crystal, symmetry, method, enthalpy of formation [eV per atom]
H2 O6 P2 Zr1, No. 164, vdW-DF3-opt2, -2.23